First-principles data

HSE06 predicts that a neutral Pd vacancy (site 3 of 4) in Hf2MnPd9 (P4/mmm) (24-atom cell, from the pure elements) (remark: doubtful: it includes the strain energy of another functional's geometry) has a formation energy of 2.25 eV.
rVV10 predicts that neutral interstitial As in tetragonal USAs (No. 129) (24-atom cell, from the pure elements) (remark: doubtful: it includes the strain energy of another functional's geometry) has a formation energy of 3.73 eV.
SevenNet-0 (machine-learned potential) predicts that a neutral In vacancy in Ni4AgIn (F-43m) (24-atom cell, from the pure elements) (remark: not the ground state) has a formation energy of 2.02 eV.
PBEsol predicts that a neutral Zn vacancy (site 5 of 5) in Cd2Zn5Te7 (R3m) (42-atom cell, from the pure elements) has a formation energy of 2.23 eV.
AM05 predicts that a neutral Al-on-Co antisite in YCoAl5 (P4/mmm) (28-atom cell, from the pure elements) (remark: doubtful: it includes the strain energy of another functional's geometry) has a formation energy of 2.54 eV.
AM05 gives a neutral Ga-on-Al antisite defect (site 1 of 3) in trigonal ScGa2Al3N6 (No. 156) (36-atom cell, from the pure elements) (remark: doubtful: it includes the strain energy of another functional's geometry) a formation energy of 1.64 eV.
HSE06 predicts that a neutral O interstitial in Nb2RuPd5 (Pbam) (32-atom cell, from the pure elements) (remark: doubtful: it includes the strain energy of another functional's geometry) has a formation energy of -0.68 eV.
r²SCAN predicts that a neutral Ti-on-vanadium antisite defect (next to 4 Ti and 4 V) in cubic TiV2Ir (No. 216) (32-atom cell, from the pure elements) has a formation energy of 0.17 eV.